Computed values

Q: What does r²SCAN give for ScLiFr₂Br₂Cl₄ (space group I4/mmm, #139)?
A: The lowest ω_opt(Γ) (< 0 if imaginary) is -52.31 cm^-1, the direction-averaged optical dielectric constant is 3.128, the n_∞ (orientational average) is 1.769 and the Δn (n_e − n_o) is 0.020.

Task: estimate the LDA result for Tl3In2Cl2Br3 (space group Cm) (+1.2% biaxial strain in the (001) plane).
Answer: calculated E_gap 1.12 eV

Q: What does PET-OMat-S (machine-learned potential) give for ordered Ba₀.₂₅Sr₀.₅Ca₀.₂₅O (space group Cmmm, #65) (-0.8% (001) biaxial strain)?
A: The volume per atom is 17.6 Å³/atom.

Q: What does HSE03 give for Cd₂AgSc (space group Fm3̄m, #225)?
A: The lowest ω_opt(Γ) (< 0 if imaginary) is 101.8 cm^-1.